{"formula": "wurtzite ZnS", "sg": "P63mc", "xc": "DFT-PBE", "static permittivity": 9, "observed": "ZnS (phase not stated): static permittivity 8.7"}